Li2MnBeP2 [P4/nmm, No. 129] by r2SCAN+rVV10 -> net spin moment 0.0 Bohr magnetons per atom
Na3NiCoMnO6 [Cm, No. 8] by r2SCAN+U -> net spin moment 0.0 Bohr magnetons per atom